DFT results

monoclinic IrNaO<sub>6</sub>Pr<sub>2</sub> [P2<sub>1</sub>/c, no. 14], (001) facet, top layer 2 O, then NaIr, from the bulk band edges | r²SCAN (remark: 4f levels left out) | IP: 5.03 eV
Tb(HCO2)3 [R3m], (11-20) surface, ending in O over H, C and O, from the bulk band edges | r²SCAN (remark: 4f levels left out) | IP: 6.72 eV
Na2ThF6 [P321], (10-11) surface, ending in half a plane of F over F and NaF, from the bulk band edges | HSE | IP: 10.91 eV
monoclinic S<sub>4</sub>SiSr<sub>2</sub> [P2<sub>1</sub>/m, no. 11], (001) facet, top layer Sr, then S, from the bulk band edges | r²SCAN | IP: 4.49 eV
monoclinic ordered CuGaTe<sub>1.5</sub>Se<sub>0.5</sub> [C2, no. 5], (110) facet, top layer Se, then Ga, from the bulk band edges | HSE | IP: 5.40 eV
hexagonal C<sub>6</sub>Cs<sub>2</sub>N<sub>9</sub>Na [P6<sub>3</sub>/m, no. 176], (11-20) facet, top layer N, then N, 4 C (out of C<sub>4</sub>N<sub>4</sub>), 4 N (out of C<sub>4</sub>N<sub>4</sub>) and N, from the bulk band edges | r²SCAN | IP: 6.74 eV
orthorhombic K<sub>2</sub>Te<sub>3</sub> [Pnma, no. 62], (210) facet, top layer KTe, then Te, from the bulk band edges | r²SCAN+rVV10 | IP: 4.01 eV
orthorhombic Ba<sub>2</sub>HfMgSe<sub>5</sub> [Cmc2<sub>1</sub>, no. 36], (100) facet, top layer Ba2HfMgSe5, then Ba2HfMgSe5, from the bulk band edges | HSE | IP: 5.19 eV
trigonal NaTb(SO<sub>4</sub>)<sub>2</sub>·H<sub>2</sub>O [P3<sub>1</sub>21, no. 152], (10-10) facet, top layer O, then 3 O, H (out of OH), a half layer of H, S, NaTbO, S, a half layer of H and OH, from the bulk band edges | r²SCAN (remark: 4f levels left out) | IP: 7.79 eV
cubic perovskite CsF<sub>3</sub>Hg, (210) facet, top layer a half layer of CsF, then HgF<sub>2</sub>, from the bulk band edges | r²SCAN | IP: 5.61 eV
hexagonal BeF<sub>4</sub>KLi [P6<sub>3</sub>, no. 173], (10-10) facet, top layer LiBeF<sub>2</sub>, then F, from the bulk band edges | HSE | IP: 10.19 eV
orthorhombic Li<sub>2</sub>O<sub>4</sub>SiZn [Pmn2<sub>1</sub>, no. 31], (110) facet, top layer Zn, then O, from the bulk band edges | HSE | IP: 7.15 eV
LaZnSbO [P4/nmm], (101) surface, ending in Sb over ZnO, from the bulk band edges | HSE | IP: 4.42 eV
orthorhombic BiLa<sub>3</sub>O<sub>7</sub> [Cmcm, no. 63], (110) facet, top layer a half layer of O, then 3 O, from the bulk band edges | r²SCAN | IP: 5.82 eV
trigonal Al<sub>2</sub>F<sub>9</sub>Sc [P-3m1, no. 164], (01-11) facet, top layer a half layer of F, then F and ScAl<sub>2</sub>F<sub>6</sub>, from the bulk band edges | r²SCAN | IP: 11.39 eV
BaTeO4 [P21/c], (100) surface, ending in O over Ba, from the bulk band edges | HSE | IP: 6.12 eV
tetragonal Ba<sub>2</sub>CuO<sub>6</sub>W [I4/mmm, no. 139], (112) facet, top layer a half layer of O, then O, from the bulk band edges | r²SCAN | IP: 5.96 eV
YAG (Y3Al5O12) [Ia-3d], (110) surface, ending in half a plane of Al over O, from the bulk band edges | HSE | IP: 7.89 eV
WMoS4 [Cmm2], (010) surface, ending in 2 S over WMo, from the bulk band edges | r²SCAN+rVV10 | IP: 5.43 eV
trigonal N<sub>3</sub>ScY<sub>2</sub> [P-3m1, no. 164], (10-11) facet, top layer a half layer of Sc, then N, from the bulk band edges | HSE | IP: 3.12 eV
monoclinic Cu<sub>3</sub>PSSe<sub>3</sub> [Cm, no. 8], (001) facet, top layer a half layer of Cu, then Se, from the bulk band edges | r²SCAN | IP: 4.69 eV
triclinic Ca<sub>3</sub>Cr<sub>3</sub>O<sub>16</sub>P<sub>4</sub> [P-1, no. 2], (010) facet, top layer O, then O and Ca, from the bulk band edges | r²SCAN+U | IP: 4.61 eV
tetragonal BiOSe [I4/mmm, no. 139], (101) facet, top layer Bi, then O, from the bulk band edges | HSE | IP: 4.37 eV
InO<sub>3</sub>Rh perovskite, (001) facet, top layer 2 O, then O, from the bulk band edges | HSE | IP: 5.64 eV